Calculated properties

formula; space group; case; theory; remark; result
Ir4Zn5; I4/mmm; (110) facet, 22.5 Å thick film; DFT-PBEsol; -; density of states within about 0.2 eV of the Fermi level 0.725 states/eV per atom
Au2Mg4Pd; R-3m; (0001) facet, 7.3 Å thick film; DFT (LDA); doubtful; density of states within about 0.2 eV of the Fermi level 0.413 states/eV per atom
Co2Ni3Pd2; Imm2; (100) facet, 6.4 Å thick film; DFT-PBEsol; -; "density of states within about 0.2 eV of the Fermi level 1.335 states/eV per atom; spin polarisation near the Fermi level -72.61 %; largest spin moment on one atom 2.065 μB"
C2HfNTi2; I4mm; (110) facet, 8.8 Å thick film; r2SCAN+SOC; -; density of states within about 0.2 eV of the Fermi level 0.224 states/eV per atom
NbPd2; I4/mmm; (100) surface, 5.0 Å film; DFT-HSE06; -; density of states within about 0.2 eV of the Fermi level 0.396 states/eV per atom
AuInPd; R-3m; (11-20) facet, 6.6 Å thick film; r2SCAN+SOC; -; density of states within about 0.2 eV of the Fermi level 0.326 states/eV per atom
Ni3RhSe8; P-3m1; 2D form, 2-layer-thick film; HSE06+D3(BJ); -; density of states within about 0.2 eV of the Fermi level 0.210 states/eV per atom
Al4Co3; R-3m; (10-11) facet, 3.4 Å thick film; DFT-HSE06; -; "density of states within about 0.2 eV of the Fermi level 0.280 states/eV per atom; spin polarisation near the Fermi level 40.45 %; largest spin moment on one atom 1.696 μB"
PtTa; -; (110)-cut slab, ~9 Å thick ({11-22} of the parent hexagonal lattice), outermost Pt replaced by Cu; DFT-r2SCAN; -; density of states within about 0.2 eV of the Fermi level 0.707 states/eV per atom
IrO2; P42/mnm; (100) surface, 11.2 Å film; DFT (LDA); doubtful: the cells may differ in a second way, such as a distortion that only some of them made, so their differences needn't come from the stated change; density of states within about 0.2 eV of the Fermi level 0.793 states/eV per atom
Ba3Ge4; Immm; -; PBEsol+D3(BJ); -; density of states within about 0.2 eV of the Fermi level 0.583 states/eV per atom
C2Nb2V; -; (001)-cut slab, thickness t ≈ 11 Å (ordered-cell indices), Ta substitution at the outermost V sites; DFT-HSE06; -; density of states within about 0.2 eV of the Fermi level 0.404 states/eV per atom